| Compound | Symmetry | Case | measured | Method | Result |
|---|---|---|---|---|---|
| CaNb2O6 | C2/m | on the lattice of SrNb2O6 | unstrained CaNb2O6 (fersmite, Pbcn): refractive index = 2.1 (single crystal, middle principal value) | HSE06+BSE | exciton binding energy (lowest direct state) 1.377 eV; lowest bright exciton energy 4.469 eV; n_BSE(589 nm) 2.054 |
| ordered In₀.₅Al₀.₅N | Pmn2₁, #31 | - | - | DFT (PBEsol) | mean atomic volume 12.7 Å³/atom |